DFT results

Experimentally, unstrained Ag2O (Pn-3m) has a band gap of 1.2 eV (approximate value). With HSE06, we obtain for cuprite-type silver oxide (-1% biaxial strain parallel to (001)) a calculated minimum vertical band gap of 1.211 eV.
Calculations on TaWS2Se2 [P3m1, no. 156] (-1.5% uniaxial deformation along [11-20]) with PBE+D3(BJ) yield an a of 3.287 Å, a c lattice constant of 12.37 Å, a theoretical density of 8.499 g/cm³, a mean nearest-neighbour distance of 2.472 Å, a shortest S–neighbor distance in the first coordination shell of 2.418 Å and a maximum first-shell bond length around sulfur of 2.455 Å.